DFT results

| Compound | Case | Theory | Remark | Result |
|---|---|---|---|---|
| bare C54-TiSi2(001) | Cl atom (bonded to W) of intact adsorbed WCl5, coverage 0.64 per nm² | r2SCAN+rVV10 | the thin slab distorts; the surface is metastable, as it has a lower form; at best metastable, as a reacted form is lower | length of the Cl–W bond 2.38 Å; height relative to the topmost heavy atom of the surface before adsorption 4.4 Å |
| pristine TiN (100) facet | Cl atom (bonded to W, and to Ti of the surface; one of 4 alike) of intact adsorbed WCl5, adsorption density 0.86 nm⁻² | r2SCAN+rVV10 | - | length of the Cl–W bond 2.43 Å; Cl–Ti bond length to the surface 2.42 Å; height relative to the topmost heavy atom of the surface before adsorption 2.4 Å |